Computed values

Au2Cd2MgY (P-3m1, #164); PET-OMAD-S (machine-learned potential); shear modulus (Hill average) 24.47 GPa; Young's modulus (Hill average) 66.64 GPa; elastic constant C11 143.5 GPa; elastic constant C12 96.07 GPa; elastic constant C13 44.17 GPa; elastic constant C33 100.7 GPa